First-principles data

Formula & Space group & Case & Theory & Remark & Result \\
\hline
Pb$_{3}$CdSe$_{4}$ & #12 & -1.5% (100) biaxial strain & r²SCAN & - & hole eff. mass (directional harmonic avg.) 0.254 m_0; E(ε) − E(0) 3.080 meV/atom; half-trace of the in-plane stress tensor (compression negative) -1.145 GPa \\
BeCdZnTe$_{3}$ & #156 & - & RPBE+D3 & - & hole eff. mass (directional harmonic avg.) 0.274 m_0 \\
KYHf2O6 & Amm2 & - & r²SCAN & - & hole eff. mass (directional harmonic avg.) 1.570 m_0 \\
InAlO3 & R32 & - & GGA-PBEsol & doubtful & hole eff. mass (directional harmonic avg.) 1.732 m_0 \\
Na2CuSi2O6 & P21/c & - & PBE+U+D3(BJ) & - & hole eff. mass (directional harmonic avg.) 4.787 m_0; largest on-site spin moment 0.670 μB \\
La$_{2}$LuTaO$_{7}$ & #65 & - & GGA-PBE & doubtful & hole eff. mass (directional harmonic avg.) 1.409 m_0 \\
Sr$_{2}$HfZrO$_{6}$ & #225 & - & revPBE & - & hole eff. mass (directional harmonic avg.) 1.308 m_0 \\
HfZrSn$_{2}$O$_{8}$ & #3 & - & TPSS & doubtful & hole eff. mass (directional harmonic avg.) 2.381 m_0 \\